SiHCl2 on Si-terminated CoSi2(111) with a preadsorbed SiCl density of 5.4 × 10¹⁴ cm⁻², A = 1.12 nm² | rev-vdW-DF2 | shortest bond from adsorbate Si to surface Si: 2.37 Å | Cl-Si bond length within the adsorbate: 2.08 Å | Si-H bond length within the adsorbate: 1.49 Å
SiHI on the Si/Ti-terminated C54 TiSi2(131) surface (a < b < c setting) | rev-vdW-DF2 | shortest bond from adsorbate Si to surface Si: 2.35 Å | shortest bond from adsorbate Si to surface Ti: 2.64 Å | shortest bond from adsorbate H to surface Ti: 2.13 Å | shortest bond from adsorbate I to surface Ti: 2.83 Å | Si-H bond length within the adsorbate: 1.60 Å | Si-I bond length within the adsorbate: 2.73 Å
cyclo[CH(Si)CHCHCHCH] ring on Si-terminated MoSi2(112) (tetragonal phase) | rev-vdW-DF2 | shortest bond from adsorbate Si to surface Si: 2.33 Å | shortest bond from adsorbate Si to surface Mo: 2.73 Å | shortest bond from adsorbate C to surface Si: 2.08 Å | Si-C bond length within the adsorbate: 1.88 Å | longest C-C bond length within the adsorbate: 1.56 Å
SiCl2SiCl3 on Si-terminated NiSi2(111) | rev-vdW-DF2 | shortest bond from adsorbate Si to surface Si: 2.36 Å | longest Cl-Si bond length within the adsorbate: 2.08 Å | Si-Si bond length within the adsorbate: 2.36 Å